compound	case	theory	remark	Zn 2p3/2 core-level binding energy (CLBE, from the surface's pre-adsorption vacuum level, aligned to one measured peak) [eV]
OH-terminated amorphous InGaZnO4 (6.9 OH nm⁻²)	surface Zn atom (bonded to 3 O, and to N of the adsorbate; 1.2 Å below the adsorbate-free surface's top heavy atom) beside intact adsorbed pyridine, coverage 0.86 per nm²	HSE06 ΔSCF on r2SCAN+rVV10 geometries	its lab check passed, but had no case like this; one small patch, and a learned potential made the glass; the surface is metastable, as it has a lower form; its calibration, in a metal, may not carry over; a bond of the surface opens	1025.99
bare wurtzite ZnO(10-10)	surface Zn atom (bonded to 3 O, and to Cl of the adsorbate; level with the adsorbate-free surface's top heavy atom; one of 4 alike) beside the adsorbed product of the step HfCl4 → HfCl3* + Cl*, coverage 0.75 per nm²	r2SCAN ΔSCF on r2SCAN+rVV10 geometries	its lab check passed, but had no case like this; its calibration, in a metal, may not carry over; the product may have lower forms	1026.51